Calculated properties

Cr2RuIr5 (No. 139) | DFT (r2SCAN) (remark: doubtful: the cell and its end members may not have kept one structure) | formation energy referenced to the Pm-3m phases of CrIr3 and CrRu3: -32.93 meV per atom